Task: estimate the r2SCAN+rVV10 result for the reaction Hf(MeCp)2Me2 → C14H19Hf* + H* (by C-H scission; Hf(MeCp)2Me2 = dimethylbis(methylcyclopentadienyl)hafnium) at a full inhibitor layer of acetylacetone (enol) (bound by Hacac → C5H7O2* + ½ H2; 2.7 per nm²), less one molecule per cell, on W (110), bare (A = 1.48 nm² per cell).
Answer: net Bader charge of the reacting C atom at the TS -0.49 e and net Bader charge of the reacting H atom at the TS -0.07 e

Task: estimate the r2SCAN+rVV10 result for the reaction Ru(EtCp)2 → C14H17Ru* + H* (by C-H scission, on the surface's metal atoms; Ru(EtCp)2 = bis(ethylcyclopentadienyl)ruthenium) at a full inhibitor layer of butanethiol (bound by BuSH → C4H9S* + ½ H2; 5.7 per nm²), less one molecule per cell, on 0.25 ML O(hcp)/Ru(0001) in the (2×2) phase (A = 1.76 nm² per cell) (remark: an unconfirmed saddle; the reference layer relaxed to a lower form).
Answer: net Bader charge of the reacting C atom at the TS -0.18 e and net Bader charge of the reacting H atom at the TS -0.08 e